Calculated properties

crystal & case & theory & mean Bader charge of the Cu bonded to it (before the kick) [e] & mean Bader charge of the H bonded to it (before the kick) [e] \\
\hline
clean Cu(111) surface after addition of 18.2 H/nm² & recoil ejection of CuH from the surface, kick along the outward normal to the group CuH as a whole with ligands that it shared with its neighbours, which has 9 Cu-Cu, 2 Cu-H and 2 H-Cu bonds to the surface and whose Cu lies 0.85 Å below the highest atom, 0.66 nm² cell at 0 K & r2SCAN meta-GGA & 0.16 & -0.23 \\